First-principles data

amorphous In-Ga-Zn oxide (In:Ga:Zn = 2:1:2), O atom (bonded to 2 In and 1 Ga; 2.91 Å from the defect) at interstitial H (charge -1; as a hydroxyl; nearest metals In at 2.6 Å, In at 2.7 Å, Ga at 2.7 Å, In at 2.8 Å and In at 3.0 Å) | LAK on r2SCAN geometries (remark: such values missed their lab check; a learned potential made the glass; it may ionize in a larger cell; metals trap two of the electrons, and in HSE06 such forms are almost never as stable as charge +1; includes a lasting rearrangement of the glass) | electric quadrupole coupling constant C_Q of the O-17 nucleus: 4.35 MHz
Ni<sub>3</sub>Al (Pm-3m), iodine trapped by the nickel vacancy, 11 Ni and 1 Al around I, one Al hop giving V_Al + Al_Ni, vacancy E<sub>f</sub> included, I uptake from HI with H<sub>2</sub> evolution, removed Ni relative to its elemental phase | r2SCAN+rVV10 on rescaled r2SCAN geometries (remark: not checked against measurements; run without spin, though r2SCAN would give the crystal moments) | dissolution energy neglecting zero-point vibrations: 2.88 eV | energy of solution corrected for zero-point vibrations using r2SCAN frequencies: 2.90 eV
the gas-phase dissociative ionization e⁻ + SiCl3(NEtMe) → SiCl3⁺ + NEtMe + 2 e⁻ | CCSD(T)//ωB97X-D3(BJ) (remark: not checked against measurements) | reaction threshold energy from thermochemistry at 0 K: 12.08 eV
reaction Cu(Cp)* → Cu* + (Cp)* on Cu(111) | RPBE//rev-vdW-DF2 | reaction barrier measured from the adsorbed reactant: 1.09 eV
first intermediate in the aqueous cleavage of the Si-Si bond of SiH(OH)-Si on an edge of a ten-atom cage cut from silicon and capped with H, as on a (100) face (a cluster model of silicon) by HF2⁻ with NH4⁺, 3 further explicit waters, etchant at 1 mol/L, its parts already together, associative path; at this point: adduct | B3LYP-D4/C-PCM | Si–Si(leaving group) distance: 2.491 Å | Si-F bond length (entering group): 1.804 Å | bond angle between the newly attached and departing groups: 173 degrees
clean Cu<sub>2</sub>O(111), Si atom (in C3H9Si; bonded to 3 C, and to O of the surface) of reacted SiMe3Cl (split into C3H9Si (on Cu and O) and Cl (on Cu)), at a coverage of 0.81/nm² | HSE06 ΔSCF on r2SCAN+rVV10 geometries (remark: not checked against measurements; another termination may be more stable; the surface is metastable, as it has a lower form; includes a rearrangement of the slab; other products may be lower) | Si 2p3/2 core-level shift with respect to Si bound to 3 C and Cl in gaseous trimethylchlorosilane: -0.61 eV
hydroxylated monoclinic HfO2(001), with 7.6 bridging OH per nm², then modified (OH replaced by Br: 3.8 per nm²), recoil ejection of HfBr from the surface, Hf at z<sub>top</sub> − 2.60 Å (z<sub>top</sub> = highest atom), HfBr kicked as one unit along the outward normal with its shared ligands, bonded to the surface via 5 Hf-O and 1 Br-Hf, A = 1.06 nm², T = 0 K, 11.91 eV recoil, single trajectory, fragment = kicked atoms + ligands that went with them − any that came off | r2SCAN molecular dynamics (remark: may be off, as the trajectory didn't conserve energy well) | magnetization inside the outgoing fragment's atomic spheres at 17.8 fs: 0.00 Bohr magnetons | magnetization inside the outgoing fragment's atomic spheres at 37.3 fs: 0.00 Bohr magnetons | magnetization inside the outgoing fragment's atomic spheres at 61.3 fs: 0.00 Bohr magnetons | magnetization inside the outgoing fragment's atomic spheres at 91.3 fs: 0.00 Bohr magnetons | magnetization inside the outgoing fragment's atomic spheres at 130.3 fs: 0.00 Bohr magnetons | magnetization inside the outgoing fragment's atomic spheres at 187.3 fs: 0.00 Bohr magnetons
WF<sub>6</sub> adsorbed on the clean Ru(10-10) surface, adsorbed without dissociation, 1.09/nm² | r2SCAN+rVV10 | d<sub>min</sub>(W_ads-Ru_surf): 2.70 Å | d<sub>min</sub>(F_ads-Ru_surf): 2.07 Å | largest change in tungsten-fluorine bond length on adsorption: 0.257 Å